Q: What does DFT-LDA give for Al1 B7 N8 (Pmm2) (remark: doubtful)?
A: The harmonic average of the effective mass of holes over crystal directions is 1.219 mₑ.

Q: What does r2SCAN meta-GGA give for w-BN (P6<sub>3</sub>mc) (-1.5% uniaxial strain along [0001])?
A: The harmonic average of the effective mass of holes over crystal directions is 0.679 mₑ, the strain energy E<sub>s</sub> is 4.543 meV atom⁻¹ and the uniaxial stress σ (positive in tension) is -16.73 GPa.